MACE-MPA-0+D3(BJ) (machine-learned potential) gives AuLaS2 in Pc a V/N of 26.6 Å3/atom.